First-principles data

We ran r2SCAN meta-GGA on tetragonal Ba2GaAl7 (space group P-4m2) and found that its average imaginary part of the interband relative permittivity (800–2500 nm) is 24.
When BaCa2Ti2H14 (space group I4/mmm) is calculated with r2SCAN meta-GGA, the conduction-band effective mass parallel to the ab plane is 1.3 m_e and the m_e*[001] is 1.1 m_e.
We ran r2SCAN meta-GGA on tetragonal La2AgIn8 (space group P4/mmm) and found that its ħω_p (intraband, unscreened) is 4.60 eV, its lowest bare plasma energy over all polarisations is 3.67 eV, its energy of the lowest-lying plasmon is 11.64 eV, its plasmonic FOM (−Re ε/Im ε) at 633 nm is 0.75, its solar energy absorption of an opaque layer is 28 % and its luminous transmittance T_lum for a 10 nm thin film is 21 %.
We ran r2SCAN+rVV10 on monoclinic CsRb2TcCl8 (space group P2/m) and found that its energy above the ground-state hull is 63 meV per atom, its cohesive energy E_c is 3.31 eV/atom and its ρ_calc is 3.28 g/cc.
When hexagonal ScWC2 (space group P6_3/mmc) is calculated with r2SCAN meta-GGA, the average Bader charge of Sc is 1.71 e, the average Bader charge of W is 1.67 e and the average Bader charge of C is -1.69 e.
When monoclinic K2VCl4F2 (space group C2/m) is calculated with r2SCAN+U, the cell volume per atom is 22.2 Å^3/atom.
We ran r2SCAN meta-GGA on orthorhombic Ca4Ni3Zn (space group Pmm2) and found that its average Bader volume per Ca atom is 16.1 Å3, its average Bader volume per Ni atom is 29.4 Å3 and its average Bader volume per Zn atom is 30.3 Å3.
We ran r2SCAN meta-GGA on tetragonal YPd4In6 (space group I-42m) and found that its absorption cross section per unit volume of a small sphere in water from 400 to 700 nm is 14 μm²/μm³ and its absorption cross section per unit volume of a small sphere in water from 700 to 1350 nm is 5.0 μm²/μm³.